intermetallic AgSn5 (space group Fmmm), neutral Sn antisite on the Ag site, Sn-rich limit, 24-atom supercell / r2SCAN meta-GGA / energy of formation 1.44 eV
Si4C3Ge (space group Pmn2_1), neutral Si-site vacancy (next to 3 C and 1 Ge), 32-atom supercell, referenced to the pure elements / r2SCAN meta-GGA / energy of formation 0.60 eV
Pt6AuCu5 (space group Immm), neutral Pt-on-Cu antisite (site 2 of 3), 36-atom cell, from the pure elements / HSE06 hybrid DFT (remark: doubtful: it includes the strain energy of another functional's geometry) / energy of formation 0.21 eV
Pt5SSe9 (space group P3m1), neutral Se-site vacancy (site 7 of 9), 45-atom supercell, referenced to the pure elements / rVV10 / energy of formation 1.70 eV